First-principles data

## MgZrO₃ (#161)
G0W0 with the Bethe-Salpeter equation (from r2SCAN) results
calculated E_g^opt (G0W0+BSE): 6.23 eV
lowest direct exciton energy (G0W0+BSE): 6.24 eV
calculated binding energy of the exciton associated with the optical gap: 0.99 eV

## Cu₂GeO₃ (#9)
B3LYP results
magnetic moment: 0.0 Bohr magnetons per atom

## TbBi₂O₄Br(001) surface (#123)
band alignment in G0W0 (on r2SCAN's bands) results
remark: 4f levels left out
G0W0 ionization potential: 7.95 eV
depth of the G0W0 conduction band minimum below the vacuum level at the most stable surface: 5.28 eV

## ZnBeGe₂N₄ (#82)
r2SCAN+rVV10 results
elastic shear modulus: 124 GPa
elastic modulus (E): 309 GPa